DFT results

## Cs2KPo4Ta [I-42m, No. 121]
r2SCAN+rVV10 results
principal EFG component Vzz at the Po site: 8.97 ×10²¹ V/m²
EFG asymmetry (Po): 0.15

## U2H2Br3Cl [P3m1]
r2SCAN+rVV10 results
principal EFG component Vzz at the Cl site: -0.29 ×10²¹ V/m²
EFG asymmetry (Cl): 0.66
magnitude of e²qQ/h at the Cl site: 0.563 MHz
highest pure quadrupole resonance frequency of chlorine: 0.301 MHz

## Al5Si2Y4 [P2/m, No. 10]
r2SCAN meta-GGA results
principal EFG component Vzz at the Si site: -1.85 ×10²¹ V/m²
EFG asymmetry (Si): 0.51

## La3N4P2Ta2 [I4/mmm, No. 139]
r2SCAN meta-GGA results
principal EFG component Vzz at the Ta site: 50.2 ×10²¹ V/m²
EFG asymmetry (Ta): 0.00
magnitude of e²qQ/h at the Ta site: 3849 MHz
highest pure quadrupole resonance frequency of tantalum: 825 MHz
principal EFG component Vzz at the N site: 3.27 ×10²¹ V/m²
EFG asymmetry (N): 0.35